First-principles data

## MoReS2Se2 (P3m1, No. 156)
LDA (VWN) results
density of states at the Fermi level: 0.511 states/eV per atom

## MoReS4 (P-6m2)
rVV10 results
density of states at the Fermi level: 0.891 states/eV per atom

## Ti2S3O (Amm2, No. 38), uniaxial [010] strain of -0.8%
DFT (PBEsol) results
density of states at the Fermi level: 0.070 states/eV per atom
energy relative to the unstrained cell: 0.701 meV/atom
uniaxial stress, positive in tension: -1.631 GPa

## ditantalum silicide (Ta2Si) (I4/mcm, No. 140), +2% isotropic strain within the (100) plane
DFT-LDA results
density of states at the Fermi level: 0.523 states/eV per atom
energy relative to the unstrained cell: 13.26 meV/atom
mean in-plane stress, positive in tension: 6.768 GPa

## SnReO5 (I4mm), at 1.5 GPa
r2SCAN meta-GGA results
density of states at the Fermi level: 0.348 states/eV per atom

## NiCu (P-6m2, No. 187)
DFT (PBE) results
density of states at the Fermi level: 0.723 states/eV per atom

## BePbAs2 (R3m)
DFT (PBEsol) results
density of states at the Fermi level: 0.120 states/eV per atom

## titanium(IV) selenide (TiSe2) (P42/nmc, No. 137), under an applied pressure of 4 GPa
GFN1-xTB (tight binding) results
remark: doubtful
density of states at the Fermi level: 2.910 states/eV per atom

## In4Sb3I3 (P2/m, No. 10)
optB86b-vdW results
density of states at the Fermi level: 0.339 states/eV per atom

## fluorite-type nickel disilicide
DFT (PBEsol) results
density of states at the Fermi level: 0.295 states/eV per atom
mean Fermi velocity: 6.705 10⁵ m/s
shear modulus (Hill average): 52.27 GPa
Young's modulus (Hill average): 141.3 GPa
elastic constant C11: 198.8 GPa
elastic constant C12: 138.9 GPa

## Zr3N (R-3c, No. 167), -2.25% isotropic strain within the (0001) plane
r2SCAN meta-GGA results
density of states at the Fermi level: 0.801 states/eV per atom
energy relative to the unstrained cell: 15.66 meV/atom
mean in-plane stress, positive in tension: -6.191 GPa

## niobium digermanide (NbGe2) (Fddd, No. 70), fixed NbSi2 cell
AM05 results
density of states at the Fermi level: 0.398 states/eV per atom

## InGaBi2 (R3m)
LDA (VWN) results
density of states at the Fermi level: 0.123 states/eV per atom

## TaNbCN (Cm, No. 8)
DFT-LDA results
density of states at the Fermi level: 0.512 states/eV per atom
mean Fermi velocity: 3.634 10⁵ m/s

## platinum (Pt) (Fm-3m, No. 225), biaxially strained by +2.4% in the (111) plane, cell otherwise fixed
BLYP results
density of states at the Fermi level: 2.401 states/eV per atom
mean Fermi velocity: 3.348 10⁵ m/s
energy relative to the unstrained cell: 24.00 meV/atom
mean in-plane stress, positive in tension: 8.328 GPa

## Au4PbSnP4 (Amm2, No. 38), -0.75% isotropic strain within the (001) plane
r2SCAN meta-GGA results
remark: doubtful
density of states at the Fermi level: 0.313 states/eV per atom

## Pb2HfNbO6 (R3m), at 9 GPa
DFT (PBEsol) results
density of states at the Fermi level: 0.387 states/eV per atom
enthalpy relative to the P4/mmm structure: 5.05 meV/atom

## titanium disilicide (TiSi2) (Fm-3m, No. 225)
r2SCAN meta-GGA results
density of states at the Fermi level: 1.296 states/eV per atom
mean Fermi velocity: 3.359 10⁵ m/s

## ordered Sn0.5Ge0.5 (F-43m, No. 216)
DFT (PBE) results
density of states at the Fermi level: 0.053 states/eV per atom
shear modulus (Hill average): 28.82 GPa
Young's modulus (Hill average): 70.60 GPa
elastic constant C11: 70.76 GPa
elastic constant C12: 28.74 GPa
elastic constant C44: 35.63 GPa

## MnS (P63/mmc), +3.38% shear strain between [1-100] and [0001]
DFT (PBEsol) results
density of states at the Fermi level: 0.048 states/eV per atom
largest spin moment on one atom: 3.890 μB
observed: unstrained MnS (α, Fm-3m): ordered moment = 5 μB (for Mn, low temperature, neutron diffraction)

## ZrNbN2 (P3m1), +1.5% shear strain between [1-100] and [0001]
DFT-LDA results
density of states at the Fermi level: 0.807 states/eV per atom
mean Fermi velocity: 2.707 10⁵ m/s
energy relative to the unstrained cell: 0.396 meV/atom
shear stress: 0.604 GPa

## fcc palladium
DFT (PBEsol) results
density of states at the Fermi level: 2.438 states/eV per atom
mean Fermi velocity: 2.641 10⁵ m/s
shear modulus (Hill average): 58.88 GPa
Young's modulus (Hill average): 161.7 GPa
elastic constant C11: 253.4 GPa
elastic constant C12: 192.7 GPa
observed: shear modulus = 46.15 GPa (cubic, 298 K), Young's modulus = 115 GPa (fcc, 293 K, static), C11 = 227 GPa (single crystal), C12 = 176.1 GPa (fcc)

## LaYPt4Pb4 (P4mm, No. 99)
DFT (PBE) results
remark: doubtful
density of states at the Fermi level: 0.553 states/eV per atom

## WC-type niobium(III) nitride, fixed WN cell
WC results
density of states at the Fermi level: 0.097 states/eV per atom

## TaWAl (P-6m2)
DFT (PBE) results
density of states at the Fermi level: 0.624 states/eV per atom
mean Fermi velocity: 4.720 10⁵ m/s

## Mo2CoCu (Pmm2, No. 25), under an applied pressure of 8 GPa
DFT (PBEsol) results
density of states at the Fermi level: 0.882 states/eV per atom
mean Fermi velocity: 3.158 10⁵ m/s

## SrHfBi2Sb4 (P4/mmm, No. 123), under an applied pressure of 1 GPa
DFT (PBEsol) results
remark: doubtful: the k-mesh, or the interpolation on it, may be too coarse
density of states at the Fermi level: 0.732 states/eV per atom

## L12 FeNi3, uniaxial [001] strain of +1.5%
WC results
density of states at the Fermi level: 0.761 states/eV per atom
mean Fermi velocity: 3.144 10⁵ m/s
spin polarisation near the Fermi level: -60.89 %
largest spin moment on one atom: 2.847 μB
observed: unstrained FeNi3 (Cu3Au type (L1_2), Pm-3m): ordered moment = 2.97 μB (for Fe, 298 K, neutron diffraction and magnetization)

## Janus PtSSe (P3m1, No. 156)
DFT-LDA results
density of states at the Fermi level: 0.185 states/eV per atom
mean Fermi velocity: 3.164 10⁵ m/s

## rock-salt vanadium(IV) carbide
r2SCAN meta-GGA results
density of states at the Fermi level: 0.497 states/eV per atom
mean Fermi velocity: 5.249 10⁵ m/s

## PtNi3Al4 (P4/mmm, No. 123), biaxially strained by +2.4% in the (001) plane, cell otherwise fixed
revPBE results
density of states at the Fermi level: 0.429 states/eV per atom

## WC-type tantalum(IV) carbide
r2SCAN meta-GGA results
density of states at the Fermi level: 0.799 states/eV per atom
mean Fermi velocity: 3.828 10⁵ m/s